GLLB-SC run on ordered PbS0.2Te0.4Se0.4 (space group Imm2, No. 44) finished: hole effective mass (harmonic mean over directions) = 0.152 m0